Calculated properties

Crystal, Case, Method, Remark, "Electronic adsorption energy ΔE_ads, exothermic negative [eV]"
V(NEtMe)4 adsorbed on α-cristobalite SiO2(101) with 4.9 single silanols per nm², "not dissociated, surface concentration 0.61E14 cm-2", ωB97M-V//r2SCAN+rVV10, the same calculation in r2SCAN+rVV10 missed its lab check, -1.07